Computed values

BEEF-vdW run on CoCu5Sn6 in R-3 finished: DOS near EF (about ±0.4 eV) = 0.456 states/eV per atom
mBEEF run on Zr3NbC4 in Cmmm, B substituting for C (next to 2 Nb and 4 Zr), 4.17% B finished: DOS near EF (about ±0.4 eV) = 0.212 states/eV per atom
PBEsol+DMFT run on tetragonal Al₂PtCo₂IrTi₂ in No. 115, Va_Ir[0], 32-atom supercell finished: largest paramagnetic-state d-shell local moment at long times = 0.876 μB, highest instantaneous on-site magnetic moment of the d electrons = 1.567 μB
hybrid DFT (HSE06) run on monoclinic HgRbBr₃ in No. 12 finished: length of lattice vector a = 14.19 angstrom, b-axis lattice constant = 10.53 angstrom, c = 5.254 angstrom, theoretical density = 4.448 g/cc, mean nearest-neighbor separation = 2.801 angstrom, conventional unit cell angle β = 89.80 deg